DFT results

RhAl2Cu2 (space group P4/m) by HSE06 (remark: doubtful: it includes the strain energy of another functional's geometry) → formation enthalpy -0.5 eV/atom